Calculated properties

r²SCAN+rVV10 gives the (10-11) surface of InGaTe2 (space group R3m) (remark: may be polar) a surface energy per unit area of 0.29 J/m^2.